corundum (alumina), substitutional zinc on the aluminum site neighboring substitutional gallium on the aluminum site (Zn<sub>Al</sub>–Ga<sub>Al</sub>), net charge +1, spin quantum number 1, approx. C1 local symmetry by DD-PBE0 on HSE06 geometries (remark: HSE06, which gave the structure, may spread the hole too far) -> net spin on all the Al atoms -0.04 electrons, net spin on all the Ga atoms 0.00 electrons, net spin on all the O atoms 1.90 electrons, net spin on all the Zn atoms 0.14 electrons
wurtzite aluminum nitride, substitutional yttrium on the aluminum site neighboring substitutional boron on the aluminum site (Y<sub>Al</sub>–B<sub>Al</sub>), q = -1, S = 1/2, approximate Cs symmetry by PBEsol on HSE06 geometries -> net spin on all the Al atoms 0.30 electrons, net spin on all the B atoms 0.37 electrons, net spin on all the N atoms 0.30 electrons, net spin on all the Y atoms 0.03 electrons